DFT results

GGA-PBEsol run on monoclinic Ca2O4Si(001) surface (C2/c), 8.9 Å thick film finished: ionization potential = 6.54 eV
HSE06 run on hexagonal Al3AsSb2(10-10) surface (P63mc), 3.7 Å thick film finished: ionization potential = 5.59 eV
rVV10 run on BaBi2F12 (P-1), sheet, 1 layer finished: ionization potential = 10.60 eV
HSE06 run on monoclinic HLuOSe(100) surface (P21/m), 15.2 Å thick film finished: ionization potential = 5.66 eV
HSE06 run on orthorhombic Cd2OS(110) surface (Cmc21), 10.5 Å thick film (remark: doubtful: the cells may differ in a second way, such as a distortion that only some of them made, so their differences needn't come from the stated change) finished: ionization potential = 6.26 eV
HISS run on monoclinic Ag2GeHgSSe3(010) surface (Cm), 4.1 Å thick film finished: ionization potential = 6.75 eV
BLYP run on ScAg2InO4 (P-3m1), (10-10) surface, 14.0 Å film finished: ionization potential = 5.19 eV
rev-vdW-DF2 run on trigonal B3GaN3P(11-20) surface (P3m1), 5.8 Å thick film finished: ionization potential = 5.09 eV
HSE06 run on monoclinic Cs2Se4SrZn2(010) surface (C2/m), 6.3 Å thick film finished: ionization potential = 3.95 eV
r2SCAN+rVV10 run on tetragonal Na2NiO2Rb(100) surface (I4/mmm), 9.3 Å thick film finished: ionization potential = 2.04 eV
SCAN run on orthorhombic Ba2CaS3(100) surface (Immm), 8.6 Å thick film finished: ionization potential = 4.21 eV
mBEEF run on LaAgSeTe (R-3m), (11-20) surface, 11.8 Å film finished: ionization potential = 4.85 eV